Calculated properties

Task: estimate the PBEsol+SOC result for a neutral vacant sulfur site (Va_S) (site 3 of 3) in Hf2Zr2S3Se5 in No. 1 (supercell of 24 atoms) (remark: doubtful: the moment doesn't fit the electron count, so bands are partly filled on this k-mesh).
Answer: total spin magnetic moment of the cell 1.323 Bohr magnetons, largest on-site spin moment 0.249 Bohr magnetons and highest atom-resolved orbital moment mL in absolute value 0.023 Bohr magnetons